{"formula": "tetragonal TiLaTlO4", "sg": "P4/nmm", "xc": "r²SCAN+rVV10", "density [g/cm³]": 7.26, "energy above competing phases [meV/atom]": 27, "cohesive energy [eV/atom]": 6.28}
{"formula": "Fe2SiB2", "sg": "Cmmm", "xc": "r2SCAN", "density [g/cm³]": 6.31, "energy above competing phases [meV/atom]": 116, "cohesive energy [eV/atom]": 5.40, "states at Fermi level [per eV per atom]": 0.26}
{"formula": "double hexagonal close-packed La", "xc": "r2SCAN", "density [g/cm³]": 6.19, "energy above competing phases [meV/atom]": 0, "cohesive energy [eV/atom]": 3.93, "states at Fermi level [per eV per atom]": 1.63, "experiment": "density = 6.15 g/cm³ (at STP), cohesive energy = 103.1 kcal/mol (heat of vaporization at 0 K)"}
{"formula": "monoclinic WTaB2", "sg": "C2/m", "xc": "r2SCAN", "density [g/cm³]": 14.91, "energy above competing phases [meV/atom]": 11, "cohesive energy [eV/atom]": 7.71, "states at Fermi level [per eV per atom]": 0.38}